Simulation summary

| formula | symmetry | functional | result |
|---|---|---|---|
| Y₃Ni₇B₂ | R3̄m | r²SCAN | spectral extent of optical hyperbolicity 0.00 eV; average imaginary part of the interband relative permittivity (800–2500 nm) 37 |
| Ni₁₅IrZn₄ | P4/mmm | r²SCAN | Ni 3d orbital occupancy per atom 8.9; Ni 3d-band center vs. EF (occupied states) -1.99 eV; Ir 5d orbital occupancy per atom 8.1; Ir 5d-band center vs. EF (occupied states) -3.70 eV; Zn 3d orbital occupancy per atom 10; Zn 3d-band center vs. EF (occupied states) -7.31 eV |
| La₂AuGa | P2₁/m | r²SCAN | interband contribution to ε2 at 0.5 eV 71; interband contribution to ε2 at 0.75 eV 43; interband contribution to ε2 at 1 eV 32; interband contribution to ε2 at 1.25 eV 29; interband contribution to ε2 at 1.5 eV 22; interband contribution to ε2 at 2 eV 18 |
| CsHoS₂ | R3̄m | r2SCAN+rVV10 | E_f -2.18 eV atom⁻¹ |
| Ba₄Bi₂O | I4mm | r2SCAN+rVV10 | calculated smallest same-k valence-to-conduction gap with SOC 0.34 eV |
| Tl3Bi3PaSe8 | R-3m | r2SCAN+rVV10 | hole effective mass in the ab plane 17 m₀; mh* along c 26 m₀ |
| LaMg16Al12 | I-43m | r²SCAN | electronic DOS at the Fermi energy 0.38 per eV per atom |
| Cs2SrP2O6 | R-3m | r2SCAN+SOC | magnitude of the valence-band spin splitting 0.00 meV; spin-splitting coefficient αVB 0.00 eV Å; conduction-electron spin splitting 0.00 meV; spin-splitting coefficient αCB 0.00 eV Å |
| CoIr₃ | Pmmn | r²SCAN | magnetic moment 0.72 μ_B/atom |
| Sc₁₁Mg₉Co₄ | Cmmm | r²SCAN | E_f -0.10 eV atom⁻¹ |
| Ba₂BiIrO₆ | Fm3̄m | r²SCAN | electronic DOS at the Fermi energy 0.41 per eV per atom |
| GaPO₄·H₂O | C2/c | r²SCAN | P 3p orbital occupancy per atom 1.1; P 3p-band center vs. VBM (occupied states) -5.08 eV; O 2p orbital occupancy per atom 5.0; O 2p-band center vs. VBM (occupied states) -3.26 eV |
| TlCdAlF₆ | Imma | r²SCAN | principal component of the electric field gradient at the thallium site 2.76 ×10²¹ V/m²; EFG asymmetry parameter η at the Tl site 0.67; principal component of the electric field gradient at the cadmium site 10.2 ×10²¹ V/m²; EFG asymmetry parameter η at the Cd site 0.57; principal component of the electric field gradient at the aluminum site 1.54 ×10²¹ V/m²; EFG asymmetry parameter η at the Al site 0.03 |
| Sr₂Ir₄Sn₃Sb | P4̄m2 | r²SCAN | Ir 5d orbital occupancy per atom 8.3; Ir 5d-band center vs. EF (occupied states) -2.59 eV; Sn 5s orbital occupancy per atom 1.5; Sn 5s-band center vs. EF (occupied states) -8.04 eV; Sn 5p orbital occupancy per atom 2.8; Sn 5p-band center vs. EF (occupied states) -3.50 eV |
| AuSeO₃ | P1̄ | r2SCAN+rVV10 | Au 5d orbital occupancy per atom 9.1; Au 5d-band center vs. VBM (occupied states) -3.50 eV; Se 4p orbital occupancy per atom 2.0; Se 4p-band center vs. VBM (occupied states) -6.07 eV; O 2p orbital occupancy per atom 4.7; O 2p-band center vs. VBM (occupied states) -4.29 eV |
| K₃YI₆ | R3̄ | r2SCAN+rVV10 | average volume of potassium atoms by Bader partitioning 23.0 Å³; average volume of yttrium atoms by Bader partitioning 15.8 Å³; average volume of iodine atoms by Bader partitioning 57.5 Å³ |